DFT results

Au13Ge2 (P-1, no. 2) by DFT-r2SCAN => ω_p 4.66 eV, root-mean-square Fermi velocity 7.86 ×10⁵ m/s, bulk resistivity × electron mean free path 19.0 ×10⁻¹⁶ Ω m², minimum plasma frequency 4.15 eV, maximum plasma frequency 5.21 eV, resistivity × MFP along the best axis 15.6 ×10⁻¹⁶ Ω m²